Computed values

Calculations on huntite (CaMg₃(CO₃)₄) with DFT-HSE06 yield a calculated energy band gap of 7.03 eV.
With r²SCAN+rVV10, we obtain for MgZr(SO₄)₃ (R-3) a rigidity modulus of 22 GPa and an E-modulus of 55 GPa.
With the study of a defect (r²SCAN, against HSE06's band edges), we obtain for Mg substituting for Ga in Ga₃AlP₄ (I-42m) a ΔHf of the defect at EF = E_VBM + Eg/2 in its most favorable growth limit of 0.49 eV.
Calculations on K3AgSn3Se8 (P4/nbm) with the study of doping limits (r²SCAN+rVV10, against HSE06's band edges) yield an EC − EF at the n-type doping limit of 0.455 eV and a p-type pinning level E_pin − E_VBM of 0.33 eV.
With G0W0 from r²SCAN, we obtain for aluminate sodalite Sr₄Al₆O₁₂Se (start: r²SCAN) a minimum over k of Ec(k) − Ev(k) in r2SCAN-based G0W0 of 5.42 eV and a smallest vertical gap minus band gap by single-shot GW on r2SCAN orbitals of 0.00 eV.
Calculations on Sc₅Rh₂ (P6₃/mmc) with DFT-r2SCAN yield a rigidity modulus of 19 GPa and an E-modulus of 54 GPa.
Calculations on In₁₆O₂₄F (R-3) (without spin polarization) with r²SCAN+rVV10 yield an E_f of -1.86 eV/atom.
With DFT-HSE06, we obtain for PrInO3 (Pnma) (remark: 4f levels left out) a calculated energy band gap of 4.24 eV.
With the study of a defect (r²SCAN+rVV10, against HSE06's band edges), we obtain for Zn substituting for Ga in AgGaTeS (Cc) a ΔHf of the defect at EF = E_VBM + Eg/2 in its most favorable growth limit of 0.54 eV.
Calculations on Sb substituting for Sn in Ag₂CdSnSe₂S₂ (C2) with the study of a defect (r²SCAN+rVV10, along one configuration coordinate) yield a full width at half-maximum (FWHM) of the defect-related PL band at room temperature of 0.31 eV and a total Huang-Rhys (HR) factor of the defect centre of 11.9.
Calculations on La3TaReO10 (Cm) with DFT-r2SCAN yield an E_f of -3.13 eV/atom.
Calculations on F in an interstitial position in Hf₄N₅ (I4/m) with DFT-r2SCAN yield an E_bind (single F interstitial) of 1.30 eV, a V(host + one F atom) − V(host) of 11.3 Å^3 and a change in total magnetic moment of the cell on adding one F atom of 0.00 μ_B.
With DFT-r2SCAN, we obtain for the (100) surface of Pr3SnN (Pm-3m) a surface energy per unit area of 0.87 J/m2.
Calculations on In₃CrO₆ (R-3) with r²SCAN+U yield an average volume per atom of 12.2 Å³/atom.
Calculations on the (10-11) surface of MoP (P-6m2) with the study of adsorption in BEEF-vdW (on RPBE's structures) yield a standard deviation of the oxygen adsorption energy over the BEEF-vdW ensemble of 0.17 eV, a standard deviation of the nitrogen adsorption energy over the BEEF-vdW ensemble of 0.20 eV and a spread of the difference between the N* and O* binding energies across the BEEF-vdW ensemble of 0.17 eV.
With r²SCAN+rVV10, we obtain for NaMnAsO₄ (Pnma) a bulk modulus K of 88 GPa.
Calculations on the (111) surface of LiZnSb (F-43m) with DFT-r2SCAN (remark: may be polar) yield a surface energy per unit area of 0.45 J/m2.
With r²SCAN+rVV10, we obtain for HgGaSbTe (R3m) a density ρ of 6.88 g/cm³, a formation energy with respect to competing phases of 29 meV/atom and a cohesive energy of 2.45 eV/atom.
Calculations on anti-Th3P4-type La₄Bi₃ (321) with r²SCAN+rVV10 yield a surface energy per unit area of 0.93 J/m2.
With r²SCAN+U, we obtain for Mg₁₄ZnFeSi₈O₃₂ (P-1) a rigidity modulus of 80 GPa and an E-modulus of 200 GPa.
Calculations on LaGaOSe2 (Pca21) with r²SCAN+rVV10 yield a rigidity modulus of 35 GPa and an E-modulus of 88 GPa.
Calculations on Pt₂Sc₂O₇ (Fd-3m) with DFT-r2SCAN yield an E_f of -2.15 eV/atom.
With DFT-r2SCAN, we obtain for Nd₅Ge₃C (C2/m) a density ρ of 6.77 g/cm³ and a density of states at the Fermi level of 0.623 per eV per atom.
With r²SCAN+rVV10, we obtain for Sr₂PdCu (P2₁/m) an average volume per atom of 27.2 Å³/atom.